Calculated properties

In2SiTe5 [P-1] (no spin) was studied in r2SCAN+rVV10, where its calculated band-gap energy equals 1.10 eV.